Computed values

Crystal	Space group	System	Theory	B_0 [GPa]	observed
tetragonal BaScTe2F	P4/mmm, No. 123	-	WC	56	-
wurtzite ZnTe	P63mc	-	PET-MAD-S 1.6 (machine-learned potential)	47	ZnTe (cubic ZnS type, F-43m): bulk modulus = 51 GPa (mean cation polyhedral modulus, equals crystal's by symmetry)
triclinic PbSnGePAs	P1, No. 1	-	r²SCAN	47	-
triclinic InPS2Se2	P1, No. 1	-	PET-OMat-S (machine-learned potential)	13	-
hexagonal Zr-Mn-Ga-Sn compound ZrMn6GaSn5	P-6m2, No. 187	-	SevenNet-l3i5 (machine-learned potential)	107	-
orthorhombic Y-Ti-Pd compound YTiPd6	Pmm2, No. 25	-	GGA-PBEsol	166	-
tetragonal Ti-Mn-Ga compound TiMn2Ga5	I4/mmm, No. 139	-	PET-OMat-S (machine-learned potential)	107	-
cubic Nb-W compound NbW2	Fd-3m, No. 227	at the lattice parameters of ZrW2	r²SCAN	200	-